Computed values

Ru-decorated Σ9 (221)[1$\bar{1}$0] symmetric tilt grain boundary in fcc Rh, on Rh sites, solute coverage 1.15 atoms/nm²
functional: r²SCAN + Landauer transport
remark: this method missed its lab check on pure metals' clean boundaries; may not be converged
specific resistance added to the clean boundary's: 0.018 fΩ m²
specific resistance: 0.422 fΩ m²
mean electron reflection probability: 48.8 %
Landauer conductance per area: 1.155 ×10¹⁵ S/m²

amorphous InGaZnO_x (In/Ga/Zn molar ratio 3/1/1), Zn atom (bonded to 4 O; 3.83 Å from the defect) at interstitial H (charge -1; as H on metal; nearest metals In at 1.9 Å, In at 1.9 Å, Ga at 3.2 Å, Ga at 3.3 Å and Ga at 3.3 Å)
functional: LAK on r²SCAN geometries
remark: such values missed their lab check; a learned potential made the glass; usually not the lowest form at this charge
quadrupole coupling C_Q of ⁶⁷Zn: 14.4 MHz

MgO (Fm-3m), C on O's site, net spin 1 μB at charge -1 and 0 μB at charge -2
functional: HISS
remark: such barriers missed their lab check, and real ones can be far lower
classical capture barrier from the configuration-coordinate curves (electron capture at charge -1): 0.18 eV
Marcus capture barrier (electron capture at charge -1): 0.17 eV

H-passivated GaN(000$\bar{1}$), except at the reaction site, reaction C2H5* + H* → C2H6(g) (recombinative desorption) at two neighbouring top atoms (N-C2H5 and N-H), H-covered to 0.75 monolayer, 1.05 nm² periodic surface cell
functional: HSE06-D3(BJ)//r²SCAN+rVV10
remark: r2SCAN+rVV10 missed its lab check on barriers; a spin crossing wasn't calculated
overall barrier (largest rise from any state to a later one, desorption included): 4.20 eV

reaction Cu(Me-amd)* → Cu* + Me-amd* on Al-terminated θ-CuAl2(001) precovered with 16.4 H per nm², 1.46 nm² cell, Me-amd: N,N'-dimethylacetamidinate
functional: optB88-vdW//rev-vdW-DF2
remark: the same calculation in rev-vdW-DF2 missed its lab check on clean surfaces' barriers; the saddle has no imaginary mode on a rigid slab; the surface itself rearranges; the layer rearranges into a higher form than its reference, and a lower one may exist; the search may have missed a lower arrangement of the layer; may include a further rebuilding of the surface
energy of the transition state relative to the gas-phase reactant: -4.08 eV

cubic niobium monocarbide (NbC) (Fm$\bar{3}$m, #225), Ni diffusing by the vacancy mechanism, on the Nb sublattice, in a pair with one Nb vacancy
functional: RPBE on r²SCAN geometries
remark: not checked against measurements; the ideal crystal is unstable in this method; a lower path may be missing; activation energies built on it missed their lab check
migration barrier (in all three dimensions): 3.48 eV
top of the highest hop in which the guest moves (above the lowest guest-vacancy pair): 0.47 eV

elementary step Co(CO)$_3$(NO)* → Co(CO)$_3$* + NO* on CoAl(110) (Al/Co termination) precovered with 4.4 CH$_3$ per nm², surface cell area 0.91 nm²
functional: r²SCAN+rVV10//rev-vdW-DF2
remark: the same calculation in rev-vdW-DF2 missed its lab check on clean surfaces' barriers; the barrier may be too high, as the path starts above the reactants' lowest state; the saddle has no imaginary mode on a rigid slab; the energy of spin polarization is rev-vdW-DF2's; the layer rearranges into a higher form than its reference, and a lower one may exist; the slab's lower magnetic state isn't used; the clean surface's value is doubtful
energy of the transition state less that on the clean surface, both relative to the gas: 1.16 eV

aluminum nitride (AlN), Zn-vacancy pair (Zn$_{\mathrm{Al}}$–V$_{\mathrm{N}}$), charge -1, spin 1/2, about Cs symmetry, nucleus: Al with 4 N at 1.87 to 1.90 Å, 5.9 Å from the atom with the most spin, mean of 2 alike
functional: r²SCAN on HSE06 geometries
remark: the isotropic part lacks core polarization
isotropic ²⁷Al hyperfine coupling a: 14.2 MHz
axial ²⁷Al hyperfine coupling b (A∥ = a + 2b): 1.25 MHz

Mo3Si (Pm-3n), interstitial Ir
functional: PBEsol on r²SCAN geometries
remark: not checked against measurements
solution energy (against bulk Ir): 5.82 eV

fluorine-passivated Si$_{0.5}$Ge$_{0.5}$(100)-2×1 surface with a single F bonded to every dimer atom, etch step F2(g) → F (on a further Ge and a further Si) + F (on the site's neighbour Si), with the surface's Ge-Si parted (the first reaction of F2 near the Ge-Si back bond of (*Ge)(*Si)(*SiF)GeF), at a site with one Ge that starts bonded to F at 1.75, Si at 2.40, Si at 2.47 and Ge at 2.44 Å, 1.22 nm² cell
functional: RPBE//r²SCAN+rVV10
remark: not checked against measurements; one random arrangement of the alloy
adsorption energy before reaction (negative if bound): 0.19 eV
reaction energy (from the separated reactants to the product): -5.76 eV

4H-silicon carbide, complex formed by vanadium incorporated on the Si sublattice and H in an interstitial position, 4H polytype, charge -2, spin 1, on the quasi-cubic site of Si, about Cs symmetry, nucleus: V with 1 H at 1.70 Å and 4 C at 2.05 to 2.10 Å, part of the defect and with the most spin
functional: PBEsol on HSE06 geometries
remark: transition-metal guests' couplings missed their lab check; the orbital term is left out, and may be large
isotropic ⁵¹V hyperfine coupling a: -63.3 MHz
axial ⁵¹V hyperfine coupling b (A∥ = a + 2b): 11.9 MHz

amorphous InGaZnO_x (In/Ga/Zn molar ratio 10/1/1), In atom (neighbours O at 2.10, 2.15, 2.20, 2.25 and 2.63 Å; H at 1.98 Å; nearest metal Zn at 3.07 Å; 1.98 Å from the defect) at an O vacancy holding one H (charge 0; as H on metal; the missing O was bonded to 4 In; nearest metals In at 1.9 Å, In at 2.0 Å, In at 2.5 Å, In at 2.9 Å and In at 4.1 Å)
functional: HSE06 on r²SCAN geometries
remark: a learned potential made the glass; it may ionize in a larger cell; this form is never the stable one in HSE06
net s spin on the atom (in its PAW sphere): 0.024 electrons
net p spin on the atom (in its PAW sphere): 0.018 electrons
net d spin on the atom (in its PAW sphere): 0.011 electrons

polar orthorhombic (Pca21) HfO$_2$ with La on 6.25% of the cation sites and compensating vacancies on 1.56% of the O sites, (111) epitaxial film, biaxial strain of -3%, alloy modelled by one Hf$_{30}$La$_2$O$_{63}$ SQS, spatially uniform switching where the spacer layers turn polar and the polar layers turn into spacers
functional: r²SCAN
remark: the same calculation in r2SCAN+rVV10 missed its lab check; real films switch at far lower fields
intrinsic coercive field from the path's steepest slope (forward): 8.5 MV/cm
intrinsic coercive field from the path's steepest slope (backward): 6.6 MV/cm

4H-SiC (P63mc) doped with titanium to 1.3×10²¹ cm⁻³ (2.78% of the carbon sites), periodic array of neutral dopants, site beside 4 Si (quasi-cubic), at the undoped r2SCAN lattice, site symmetry m
functional: r²SCAN
remark: not checked against measurements
lattice strain along c if the cell were freed: 1.030 %
lattice strain perpendicular to c if the cell were freed: 0.407 %
linear lattice strain per dopant density: 4.57 Å³
calculated change in the band gap from the dopants' lattice strain alone: -0.031 eV

C on O's site with added H near the interface of amorphous Al2O3 on β-Ga2O3(-201), depth 3.4 Å in β-Ga$_2$O$_3$ (from interface 1)
functional: TASK
remark: one site in one model; a metastable level in HSE06; includes a wider rearrangement of the stack; the same calculation in HSE06 missed its lab check
transition level above valence band of β-Ga2O3 (+3/+2): 1.95 eV

first transition state in the aqueous cleavage of the Si-O bond of SiF3-OHf(OH)3 (a cluster model of a silicate of Hf) by water (helped by H3PO4), 3 further explicit waters, etchant at 1 mol/L, associative path; at this point: Si-O forms and 2 H transfers
functional: ωB97M-V/SMD//B3LYP-D4
Si-O Wiberg bond order (bond to the leaving group): 0.79
intrinsic atomic orbital charge on the central Si: 2.00 e
intrinsic atomic orbital charge on the leaving O: -0.96 e
Si-O Wiberg bond order (forming bond): 0.42

AlH2F adsorbed on Al-terminated NiAl(100)
functional: rev-vdW-DF2
shortest bond from adsorbate Al to surface Al: 2.75 Å
shortest bond from adsorbate H to surface Al: 1.70 Å
Al-F bond length within the adsorbate: 1.67 Å
Al-H bond length within the adsorbate: 1.81 Å

amorphous InGaZnO_x (In/Ga/Zn molar ratio 4/2/3), O atom (bonded to 3 In and 1 Ga; 3.38 Å from the defect) at an O vacancy holding one H (charge -1; as H on metal; the missing O was bonded to 1 In, 1 Ga and 2 Zn; nearest metals Zn at 1.6 Å, Ga at 1.7 Å, Zn at 2.0 Å, In at 2.6 Å and Zn at 3.2 Å)
functional: r²SCAN
remark: not checked against measurements; a learned potential made the glass; it may ionize in a larger cell; metals trap two of the electrons, and in HSE06 such forms are almost never as stable as charge +1; without the cell's charged background, about 0.2 eV higher per unit of positive charge; with the core hole its sign may differ
initial-state O 1s binding-energy shift (relative to its element's mean in the defect-free film): 0.32 eV
initial-state O 1s binding-energy shift (relative to the same atom without the defect): 0.00 eV

monoclinic HfO2 (P21/c), W on Hf's site next to a vacancy of O, on the O site with 3 Hf neighbours at a mean 2.08 Å, net spin 2 μB at charge -2 and 1 μB at charge -3
functional: DD-r²SCAN
remark: the spin is unsure; the host also self-traps holes; such values missed their lab check
emission width at 0 K (hole capture at charge -3): 0.46 eV

amorphous In-Zn-O with In:Zn = 1:2, Zn atom (bonded to 4 O at 1.89 to 2.12 Å), defect-free quenched configuration #5
functional: r²SCAN
remark: such values missed their lab check; a learned potential made the glass
quadrupole coupling C_Q of ⁶⁷Zn: -14.3 MHz
field-gradient asymmetry η: 0.47

InMe3 adsorbed on bare rutile GeO2(110), coverage 0.93 per nm², reacted: split into InC2H6 (on O) and CH3 (on Ge), 1 In-C bond opened
functional: ωB97M-V//r²SCAN+rVV10
remark: not checked against measurements; depends on the slab's thickness
reactive adsorption energy from the gas (negative if exothermic): -3.18 eV

P42/nmc tetragonal Hf$_{0.5}$Zr$_{0.5}$O$_2$, Li on 6.25% of cation sites, compensating O vacancies on 4.69% of O sites, zero pressure, one Hf$_{15}$Zr$_{15}$Li$_2$O$_{61}$ SQS
functional: r²SCAN
remark: not checked against measurements; the tetragonal cell is distorted, and is tetragonal only on average; the cell is held, and may deform if free; nearer to cubic than to tetragonal
mean optical permittivity: 4.70

amorphous InGaZnO_x (In/Ga/Zn molar ratio 2/3/1), In atom (bonded to 6 O; 2.64 Å from the defect) at an O vacancy (charge +2; the missing O was bonded to 2 In, 1 Ga and 1 Zn; nearest metals In at 2.3 Å, In at 2.6 Å, Zn at 2.7 Å, Ga at 2.7 Å and In at 3.4 Å)
functional: LAK on r²SCAN geometries
remark: such values missed their lab check, which had only other elements; a learned potential made the glass
quadrupole coupling C_Q of ¹¹⁵In: 209 MHz

clean Ru(0001) surface, C atom (in C13H17HfO; bonded to 3 H and C; C-C 1.49 Å) of reacted Hf(MeCp)2Me(OMe) (split into C13H17HfO (on Ru) and CH3 (on Ru)), coverage 0.63 × 10¹⁴ cm⁻²
functional: r²SCAN ΔSCF on r²SCAN+rVV10 geometries
remark: not checked against measurements; other products may be lower
core-level C 1s binding-energy shift (relative to C bonded to 3 H and C in gaseous Hf(MeCp)2Me(OMe), after adding the adsorbate-free surface's work function): -0.50 eV

(2×1) dimer reconstruction of silicon (100) bearing one chemisorbed hydrogen atom on each dimer atom, reaction Si-H* + Al(acac)3 → Si-Al(acac)2* + Hacac (ligand exchange on a hydrogen-ended surface), 1.18 nm² supercell
functional: r²SCAN+rVV10
remark: not checked against measurements; includes a rearrangement after desorption
desorption energy of the gaseous product: -0.19 eV

Mo(110), with half a layer of O in threefold hollows (2×1), C atom (bonded to H, 2 C and Zr; one of 5 alike) of intact adsorbed ZrCp(NMe2)3, coverage 0.89 per nm²
functional: PBEsol ΔSCF on r²SCAN+rVV10 geometries
remark: not checked against measurements; at best metastable, as a reacted form is lower; a charge-transfer final state, so the main line may lie higher
core-level C 1s binding-energy shift (relative to C bonded to H, 2 C and Zr in gaseous ZrCp(NMe2)3, after adding the adsorbate-free surface's work function): 0.18 eV

SiH3SiH2 adsorbed on Si-terminated NiSi2(111) precovered with 15.6 Ni per nm², 1.15 nm² cell
functional: rev-vdW-DF2
net Bader charge on the adsorbate: 0.16 e
work function change on adsorption: -0.29 eV
highest harmonic wavenumber of the adsorbate: 2170 cm-1

α-molybdenum monoboride
functional: r²SCAN+SOC + Boltzmann transport
remark: the same calculation in r2SCAN missed its lab check
phonon-limited resistivity at 673 K (along a): 32.9 μΩ cm
phonon-limited resistivity at 673 K (along c): 45.2 μΩ cm
phonon-limited resistivity at 673 K (averaged over directions): 36.2 μΩ cm

OH-terminated α-cristobalite SiO$_2$(101) bearing 4.9 single Si–OH groups per square nanometer, Br atom (in BBr2; bonded to B; one of 2 alike) of the adsorbed product of the step O-H* + BBr3 → O-BBr2* + HBr, coverage 0.61 × 10¹⁴ cm⁻²
functional: PBEsol ΔSCF on r²SCAN+rVV10 geometries
remark: its lab check passed, but had no case like this; the product may have lower forms
core-level Br 3d5/2 binding energy (from the vacuum level of the adsorbate-free surface, calibrated to one measured line): 75.82 eV

beta-Ga2O3 (C2/m), Be on Ga's site next to Be on Ga's site, charge -1, spin 1/2, on the Ga site with 4 O at a mean 1.84 Å and the Ga site with 4 O at a mean 1.84 Å, about Cs symmetry, nucleus: Ga with 6 O at 1.92 to 2.12 Å, 2.12 Å from the atom with the most spin
functional: r²SCAN on HSE06 geometries
net spin on the atom (in its Voronoi cell): -0.007 electrons

polar orthorhombic (Pca21) ZrO$_2$ with Gd on 12.5% of the cation sites and compensating vacancies on 3.12% of the O sites, (001) film, +2% biaxial strain, one Zr$_{28}$Gd$_4$O$_{62}$ SQS
functional: r²SCAN+rVV10
remark: not checked against measurements; a more distorted form of the stress-free polar phase is lower
lattice constant a: 5.399 Å
lattice constant b: 5.212 Å
lattice constant c: 5.101 Å

Al on Sn's site in free-standing monolayer SnS (puckered)
functional: HSE
remark: such sites, shapes and spins missed their lab check
net spin moment (charge -1): 0.0 μB
distance from the Al atom to its nearest neighbour, S (charge -1): 2.24 Å
Bader charge of the Al atom (charge -1): 2.32 e